Formula & Space group & Method & Remark & Result \\
\hline
Cs2Ce2SeS3 & P3m1 & hybrid DFT (HSE06) & - & calculated minimum direct band gap 2.96 eV \\
Ba2AsP & Cm & hybrid DFT (HSE06) & - & calculated minimum direct band gap 0.42 eV; calculated E$_{g}$ (with SOC) 0.42 eV; calculated lowest direct bandgap including spin-orbit interaction 0.43 eV \\
C$_{10}$H$_{15}$NO$_{3}$ & P2$_{1}$, no. 4 & hybrid DFT (HSE06) & - & calculated minimum direct band gap 6.16 eV; calculated E$_{g}$ (with SOC) 6.08 eV \\
Rb$_{3}$GdI$_{4}$Br$_{2}$ & C2, no. 5 & r2SCAN+rVV10 & - & calculated minimum direct band gap 2.89 eV; calculated E$_{g}$ (with SOC) 2.47 eV \\
CsRbGeCl$_{4}$ & I4mm, no. 107 & hybrid DFT (HSE06) & - & calculated minimum direct band gap 2.15 eV; calculated E$_{g}$ (with SOC) 2.10 eV \\
Ag$_{3}$PuCl$_{2}$F$_{6}$ & P-1, no. 2 & hybrid DFT (HSE06) & - & calculated minimum direct band gap 0.10 eV \\
TlSmSnBr6 & P312 & hybrid DFT (HSE06) & 4f levels left out & calculated minimum direct band gap 4.03 eV; calculated E$_{g}$ (with SOC) 3.63 eV; calculated lowest direct bandgap including spin-orbit interaction 3.76 eV \\
Al$_{2}$SnO$_{4}$F$_{2}$ & Pnma, no. 62 & DFT (r2SCAN) & - & calculated minimum direct band gap 3.76 eV; calculated E$_{g}$ (with SOC) 3.76 eV \\
CeNiPaS$_{4}$ & P-1, no. 2 & hybrid DFT (HSE06) & - & calculated minimum direct band gap 0.46 eV \\
AgNi2TeO6 & P1 & hybrid DFT (HSE06) & - & calculated minimum direct band gap 1.44 eV; calculated E$_{g}$ (with SOC) 1.30 eV \\
BaAgCuS$_{2}$ & Cmme, no. 67 & hybrid DFT (HSE06) & - & calculated minimum direct band gap 2.42 eV; calculated E$_{g}$ (with SOC) 2.09 eV \\
In2VBr4 & Pbam & hybrid DFT (HSE06) & - & calculated minimum direct band gap 1.42 eV \\
RbSb(AsO4)2 & P-3 & hybrid DFT (HSE06) & - & calculated minimum direct band gap 4.60 eV; calculated E$_{g}$ (with SOC) 4.41 eV; calculated lowest direct bandgap including spin-orbit interaction 4.59 eV \\
Rb$_{2}$NiP$_{2}$ & Cmcm, no. 63 & hybrid DFT (HSE06) & - & calculated minimum direct band gap 1.99 eV; calculated E$_{g}$ (with SOC) 1.86 eV \\
NaV$_{2}$Br$_{6}$ & C2/m, no. 12 & hybrid DFT (HSE06) & - & calculated minimum direct band gap 1.10 eV \\
Cs$_{2}$KCdF$_{6}$ & Fm-3m, no. 225 & hybrid DFT (HSE06) & - & calculated minimum direct band gap 0.44 eV \\